First-principles data

MgSnSb2 in I-42d by strained cells' stresses (r²SCAN+rVV10) → longitudinal modulus, as AMSET was given it 66 GPa
Mg2GeO4 in Fd-3m by strained cells' stresses (r²SCAN) → longitudinal modulus, as AMSET was given it 323 GPa